Compound  Space group  System  Theory  Bulk modulus B [GPa]
KRhSe2  R-3m  -  GGA-PBEsol  58
Pb3CdSe4  R-3m  -  PET-OMAD-S (machine-learned potential)  53
SrZn2PbTe4  P2/m  -  GGA-PBEsol  48
K3SeF  Pm-3m  on the lattice of K3TeF  GGA-PBEsol  16
CTe2  Cmce  at 4 GPa  LDA  27
Pt2PbSn  Fdd2  -  GGA-PBEsol  128
MgCdZnHgSe4  Pmm2  -  GGA-PBEsol  54
Ba2GaBi2  Cmc21  -  PET-MAD-S 1.6 (machine-learned potential)  26
MoMnFeAl  F-43m  -  r²SCAN  246
rhombohedral CuScO2  -  -  SevenNet-l3i5 (machine-learned potential)  130
LaY2Co4In2  C2/m  -  SevenNet-l3i5 (machine-learned potential)  79
PdZnIn4  P4/mmm  -  GGA-PBEsol  65
PbTaNO2  P4/mmm  on the lattice of BaTaNO2  LDA  193
MoCo7  Pmmm  -  SevenNet-0 (machine-learned potential)  223
HfPdAu6  C2/m  C2/m order with 83% unlike pairs  MACE-MPA-0 (machine-learned potential)  147
In4GaPSb4  R3m  -  GGA-PBEsol  46
MgPd4Zn2Ga  Amm2  -  PET-OMat-S (machine-learned potential)  127
Ni9ZnAs2  P4/mmm  -  SevenNet-0 (machine-learned potential)  160
Rb3NaAg2Bi2  Pm  -  PET-OMat-S (machine-learned potential)  12
Nb6W5Ni  Immm  -  GGA-PBEsol  239
Sc4AuCu2Zn  R-3m  -  r²SCAN  97
ScPdLiAl  I-4m2  -  MACE-MPA-0 (machine-learned potential)  82
ZrTa3Pt2Ge4  P1  P1 order with 50% unlike pairs  PET-OMAD-S (machine-learned potential)  178
BeHgZn3Se5  C2  C2 order with 50% unlike pairs  PET-OMat-S (machine-learned potential)  55
Pu4BiN3  Pm-3m  -  GGA-PBEsol  109
Fe7Pd  Pmmm  -  MACE-MPA-0 (machine-learned potential)  182
In3PAsSb  P3m1  -  PET-OMat-S (machine-learned potential)  45
Ni3Ag2Cu2  C2/m  -  PET-OMat-S (machine-learned potential)  145
Co6PtNi  C2/m  -  EAM (force field)  182
CoNiIr  P3m1  -  SevenNet-0 (machine-learned potential)  267
SiSe2  P-3m1  -  rev-vdW-DF2  40
SrSi4O9  P-6c2  -  GGA-PBEsol  139